{"compound": "Pca2_1 ZrO2 (001) slab in vacuum (8 cation layers)", "system": "polar axis c, with 2 × (O replaced by 2 F) on each face per 27 Å² cell, faces named by its polarization as cut", "method": "r²SCAN+rVV10", "remark": "not checked against measurements; the film left that phase as it relaxed, and what it became depends on the search", "mean M–(μ_2-F) bond distance on the face with positive bound charge [Å]": 2.12, "average Bader charge of F_2c on the P+ surface [e]": -0.75, "mean M–(μ_3-O) bond distance on the face with positive bound charge [Å]": 2.08, "average Bader charge of O_3c on the P+ surface [e]": -1.29}